DFT results

r2SCAN ΔSCF run on diamond-cubic Ge (space group Fd-3m), Re on Ge's site, at the measured lattice, charge -1, atom: Ge with 1 Re at 2.39 Å and 3 Ge at 2.46 Å, 2.4 Å from the defect (remark: such values missed their lab check; one k-point can split like atoms by about 0.3 eV) finished: core-level Ge 2p binding-energy shift (relative to the perfect crystal) = -0.75 eV, initial-state part of the Ge 2p shift (relative to the perfect crystal) = -0.74 eV, final-state (screening) part of the Ge 2p shift (relative to the perfect crystal) = -0.01 eV